Calculated properties

We ran r2SCAN on Sr5Sn3 [P63/mcm, no. 193] and found that its formation energy is -0.7 eV/atom. We ran HSE06 on Ag2CdGeTe2Se2 [C2] (temperature: 300) and found that its lattice thermal conductivity in its best direction at 300 K by the Boltzmann equation in HSE06 is 1.04 W/(m K), its mean lattice thermal conductivity with one isotope of each element at 300 K by the Boltzmann equation in HSE06 is 0.96 W/(m K), its share of the heat-carrying phonons' scattering that is by four-phonon collisions at 300 K by the Boltzmann equation in HSE06 is 24.6 %, its free path beyond which half of the heat is carried at 300 K by the Boltzmann equation in HSE06 is 50.8 nm, its lattice thermal conductivity along a at 300 K by the Boltzmann equation in HSE06 is 0.89 W/(m K) and its lattice thermal conductivity along b at 300 K by the Boltzmann equation in HSE06 is 0.98 W/(m K).